{"formula": "(0001)-oriented hexagonal La2O3 with a hydroxylated surface carrying 10.0 OH sites per nm²", "case": "C atom (in C7H11HfN; bonded to H, 2 C and Hf; one of 5 alike) of the adsorbed product of the step O-H* + O-Hf(C5H5)(NMe2)2* → (O)2Hf(C5H5)(NMe2)* + HNMe2 (earlier: HfCp(NMe2)3 binds at O-H and loses NMe2 as HNMe2), areal coverage of 0.83 per square nanometer", "xc": "r2SCAN+rVV10", "remark": "one of several forms of this termination; the surface is metastable, as it has a lower form; the product may have lower forms", "bond length C-H [Å]": 1.08, "bond length C-C [Å]": 1.41, "bond length C-Hf [Å]": 2.61, "height above the adsorbate-free surface's top heavy atom [Å]": 3.7}
{"formula": "NH-terminated TiN(111) (1 ML of NH on the sites of the next N layer)", "case": "C atom (in C7H13N2Ti; bonded to H, 2 C and Ti; one of 5 alike) of the adsorbed product of the step N-Ti(C5H5)(NMe2)2* + NH3 → N-Ti(C5H5)(NH2)(NMe2)* + HNMe2 (earlier: TiCp(NMe2)3 binds at N-H and loses NMe2 as HNMe2), areal coverage of 1.08 per square nanometer", "xc": "r2SCAN+rVV10", "remark": "an idealized termination; the product may have lower forms", "bond length C-H [Å]": 1.08, "shortest bond length C-C [Å]": 1.40, "longest bond length C-C [Å]": 1.41, "bond length C-Ti [Å]": 2.47, "height above the adsorbate-free surface's top heavy atom [Å]": 4.2}